{"formula": "gaseous AsH2(vinyl)", "case": "name: vinylarsine", "xc": "G0W0@ωB97X-D3(BJ)//ωB97X-D3(BJ)", "binding energy of occupied level 7 (counted from the highest, with levels of like energy grouped) [eV]": 18.5}
{"formula": "ZrF4/SiH4 thermal ALD of ZrSi2 on the Si-terminated ZrSi2(021) surface (axes c < a < b)", "case": "doses: 10 Pa for 2 s then 100 Pa for 10 s, with 5 s purges", "xc": "a mean-field microkinetic model on rev-vdW-DF2 (worse than guessing on published processes)", "remark": "this model missed its lab check; some by-products' volatility is assumed; rests on which adsorbates are assumed to crowd each other", "lowest temperature of the ALD window (scanned from 50 to 400 °C) [°C]": 325, "highest temperature of the ALD window (scanned from 50 to 400 °C) [°C]": 400}